Calculated properties

Compound; Symmetry; System; Method; Remark; Result
R8 Ge; R-3; (11-20) surface, 7.4 Å film, hydrogen-capped; GGA-PBE; doubtful: it includes the strain energy of another functional's geometry; surface energy referenced to the bulk and molecular H2 0.300 J/m2
CsBa2; P6_3/mmc; -; LDA; -; ΔE_f 0.17 eV per atom